DFT (PBEsol) gives the densely packed B-step with triangular microfacets on the N termination of the (111) surface of titanium mononitride (Fm-3m, no. 225) (stepped (553) surface, 11.2 Å terraces separated by unreconstructed monolayer-high steps, edge termination favored by PBEsol at the middle of the chemical potential range, least coordinated site N with 3 neighbors, 0.67 N atoms per period short of the bulk-plus-terrace count) an E_step(unrelaxed) − E_step(relaxed) per step period of -1525 meV, a number of missing neighbors within 2.53 Å per step period, in excess of those of the terraces of 0.0, a repeat distance along the step of 2.98 angstrom and a height difference between adjacent terraces of 2.43 angstrom.
DD-PBE0 on HSE06 geometries predicts that the V_Zn-Ga_Zn complex in B4 zinc(II) oxide (charge +1, spin 1, about Cs symmetry, nucleus: Zn with 4 O at 1.93 to 2.01 Å, 2.01 Å from the atom with the most spin, mean of 2 alike) has a ⁶⁷Zn electric quadrupole coupling e²qQ/h of 17.4 MHz and a spin density integrated over the atom's Voronoi cell of 0.008 electrons.
DD-PBE0 on HSE06 geometries predicts that Ir_i in silicon-I (charge 0, spin 1/2, about Cs symmetry, nucleus: Si with 4 Si at 2.35 to 2.36 Å, 8.12 Å from the atom with the most spin, mean of 2 alike) has a spin density integrated over the atom's Voronoi cell of 0.011 electrons.
hybrid DFT (HSE06) gives low-density amorphous InGaZnO4 (mass density 5.24 g/cm³) containing an Cl_i defect (EF = E_CBM, with respect to ½Cl2, site geometry at charge -1: chloride ion, d(Cl–Zn) = 2.40 Å, d(Cl–In) = 2.66 Å) (remark: a learned potential made the glass; not checked against measurements; one site in one model) a formation energy in charge state -1 of -1.36 eV.
HSE06 on r²SCAN geometries gives an O atom (bonded to 4 Zn; 2.65 Å from the defect) at interstitial H (charge +1; as a hydroxyl; nearest metals Zn at 2.4 Å, Zn at 2.6 Å, Zn at 2.6 Å, Zn at 3.0 Å and Ga at 3.0 Å) in a-GaZnO (Ga:Zn = 1:5) (remark: such values missed their lab check; a learned potential made the glass) a ¹⁷O quadrupolar coupling constant C_Q of 3.27 MHz.
r²SCAN+rVV10 predicts that the band of the symmetric N-H stretch of weakly hydrogen-bonded NH2 bonded to Si (2 modes per cell) at the reacting site after the step N-H* + Hf(MeCp)2Me(OMe) → N-Hf(MeCp)2(OMe)* + CH4 on β-Si3N4(0001) with 6.0 NH2 and 6.0 NH per nm² (1.5 nm² cell) (remark: not checked against measurements; the product may have lower forms) has an IR intensity per cell with the field normal to the surface of 13 km/mol.
hybrid DFT (HSE06) gives the V_Al-Cl_O complex in sapphire (aluminum oxide) (charge +1, spin 1/2, about C1 symmetry, nucleus: O with 3 Al at 1.88 to 1.92 Å, with the most spin) (remark: the ground state is unsure) a net p-electron spin within the atom's projector augmented-wave sphere of 0.568 electrons.
optB88-vdW//rev-vdW-DF2 predicts that the Ni/Si-terminated NiSi(010) surface with an adsorbed OH layer (lattice constants b < a < c) (surface cell area 1.16 nm²) (remark: not checked against measurements; the surface itself rearranges; lies above a mixture of thinner and denser layers in rev-vdW-DF2) has an average formation energy per adsorbate with respect to H2O and H2 gases, 9.5 adsorbates/nm² of -1.13 eV.
r²SCAN+rVV10//rev-vdW-DF2 predicts that the reaction Ti(CH3)Cl3(g) + 5/2 [AlCl3]2(g) + 15/2 H2(g) → Al3Ti(s) + Al(CH3)Cl2(g) + AlCl(g) + 15 HCl(g) (remark: this method missed its lab check, putting depositions too far uphill) has an electronic contribution to the reaction energy of 19.82 eV, a ΔG_rxn (200 °C, each gas at 1 bar) of 15.42 eV, a ΔG_rxn (300 °C, each gas at 1 bar) of 14.52 eV and a ΔG_rxn (400 °C, each gas at 1 bar) of 13.64 eV.
DFT (r2SCAN) gives tetragonal SnO2 (P42/mnm) with 2.08% of the O atoms replaced by H (1.1×10²¹ cm⁻³) (periodically doped with neutral impurities, r2SCAN cell parameters from before doping, excluding SOC) (remark: the same calculation in HSE06 missed its lab check) a computed change in Eg with doping (host-like valence edge to host-like conduction edge) of 0.271 eV.
HSE06 on r²SCAN geometries predicts that an In atom (neighbours O at 2.07, 2.14, 2.14, 2.21 and 2.27 Å; nearest metal Ga at 2.98 Å; 2.26 Å from the defect) at an O vacancy (charge +1; the missing O was bonded to 3 In and 1 Zn; nearest metals In at 2.1 Å, In at 2.3 Å, Zn at 2.6 Å, In at 2.7 Å and Zn at 2.9 Å) in amorphous In-Ga-Zn-O (In:Ga:Zn = 3:1:1) (remark: not checked against measurements; a learned potential made the glass; it may ionize in a larger cell; this method's Ga and In couplings were 30 to 70% too small in two measured radicals; the isotropic part lacks core polarization; this form is never the stable one in HSE06) has a Fermi contact term for ¹¹⁵In of 1149 MHz, a ¹¹⁵In HFCC (smallest-magnitude principal component) of 1125 MHz, a principal ¹¹⁵In hyperfine coupling constant of intermediate magnitude of 1127 MHz and a strongest principal hyperfine coupling to the indium-115 nucleus of 1196 MHz.
PBEsol on r²SCAN geometries predicts that an extra Tl atom in organosilicate glass (SiCOH) whose bridges are one-quarter CH2 (q = 0, average of the lowest-energy sites of the cells) (remark: not checked against measurements; the glass is a bond-switching model) has a solution energy with bulk thallium as the reference state of 2.00 eV and a dissolution energy with respect to a free Tl atom of -0.39 eV.